DFT results

triiron boride [I4̄2m, #121], biaxially strained by -2.4% in the (100) plane
functional: r²SCAN
net magnetization: 1.64 μ_B/atom

YScTaNbO₈ [P2, #3]
functional: r2SCAN+rVV10
computed Eg^dir: 4.338 eV

Mn₆GaGe [P4/mmm, #123]
functional: rVV10
remark: not the ground state
formation energy: 0.03 eV/atom

C₆H₁₁AuCl₂S₃ [P2₁2₁2₁, #19], +1% uniaxial strain parallel to [001]
functional: r2SCAN+D3(BJ)-ATM
harmonic mean of the directional hole effective masses: 4.926 m0

Sr₄RhAg₃ [R3̄m, #166]
functional: optB86b-vdW
electronic density of states near the Fermi level (within about 0.2 eV): 0.540 states/eV per atom

UPt5Al2 [I4/mmm]
functional: MACE-MPA-0 (machine-learned potential)
arithmetic mean of the Voigt and Reuss shear moduli: 40.30 GPa
Hill-averaged Young's modulus: 113.0 GPa
single-crystal elastic constant C11: 257.0 GPa
single-crystal elastic constant C12: 152.6 GPa
single-crystal elastic constant C13: 170.7 GPa
single-crystal elastic constant C33: 237.2 GPa

NaAgF3 [Pm-3m]
functional: PBEsol
D_calc: 4.009 g/cm3
average distance from each atom to its closest neighbor: 2.311 Å
lattice parameter along the a axis: 4.269 Å
⟨dNN⟩ (Na site, 12-fold coordination): 3.019 Å

α-molybdenum monoboride, -4.5% uniaxial strain parallel to [001]
functional: r²SCAN
electronic density of states near the Fermi level (within about 0.2 eV): 0.313 states/eV per atom
strain energy: 34.77 meV atom⁻¹
uniaxial stress (tension positive): -25.02 GPa

SrB2PbS6 [R-3]
functional: MACE-MPA-0 (machine-learned potential)
bulk elastic modulus: 34 GPa

Pt4SiGe3 [Pm], -2% biaxial strain in the (100) plane
functional: r²SCAN
maximum first-shell bond length around platinum: 3.119 Å
out-of-plane strain ε⊥ for the (100) orientation: 2.307 %

MnFeB₈ [P2/m, #10]
functional: LDA
net magnetization: 0.04 μ_B/atom

FePt₂Ni [P4/mmm, #123], +1.5% (001) biaxial strain, out-of-plane dimension fixed
functional: r²SCAN
electronic density of states near the Fermi level (within about 0.2 eV): 0.588 states/eV per atom
mean Fermi velocity ⟨vF⟩: 4.243 10⁵ m/s
spin polarisation near the Fermi level: -54.00 %
maximum site-projected spin moment: 3.527 Bohr magnetons
strain energy: 9.380 meV atom⁻¹
mean biaxial stress (tension positive): 7.146 GPa

Hf₂NbGa₂ [P4/mbm, #127], same cell size and shape as Ta₂NbGa₂
functional: PBEsol
electronic density of states near the Fermi level (within about 0.2 eV): 0.752 states/eV per atom
arithmetic mean of the Voigt and Reuss shear moduli: 112.5 GPa
Hill-averaged Young's modulus: 286.9 GPa
single-crystal elastic constant C11: 351.8 GPa
single-crystal elastic constant C12: 143.8 GPa
single-crystal elastic constant C13: 159.3 GPa

CdPd2Zn [Fm-3m]
functional: PBEsol
lowest Γ-point phonon frequency excluding acoustic modes (imaginary reported as negative): 127.7 cm⁻¹

MnFe₄Pt₃Co₄ [Pmmm, #47]
functional: PBEsol+SOC
electronic density of states near the Fermi level (within about 0.4 eV): 1.030 states/eV per atom
maximum site-projected spin moment: 3.359 Bohr magnetons
largest magnitude of the atomic orbital moment μL: 0.086 Bohr magnetons

MnFeSn₂ [P4/mmm, #123]
functional: PET-OMat-S (machine-learned potential)
remark: not the ground state
cell volume per atom: 15.5 A^3/atom

CdGe2 [R-3m]
functional: LDA
cell volume per atom: 21.1 A^3/atom

NiGaSi₂O₆ [R3, #146], ordered R3 structure with 46% unlike-atom pairs
functional: r²SCAN
cell volume per atom: 9.3 A^3/atom

TaPt [Pm3̄m, #221]
functional: r2SCAN+rVV10
formation energy: -0.30 eV/atom

Hf₄MnFe₃ [P4/mmm, #123], under 4 GPa
functional: optPBE-vdW
net magnetization: 0.00 μ_B/atom

Ti₂TaAl₃ [Cmmm, #65]
functional: r²SCAN
cell volume per atom: 16.2 A^3/atom

Ta₂W₃Mo₂ [R3̄m, #166]
functional: HSEsol+SOC
electronic density of states near the Fermi level (within about 0.2 eV): 0.293 states/eV per atom

MgPd₂Ag [P4/mmm, #123]
functional: HSE06
formation energy: -0.57 eV/atom

NiMn2TiO6 [R3]
functional: PBEsol
bulk elastic modulus: 189 GPa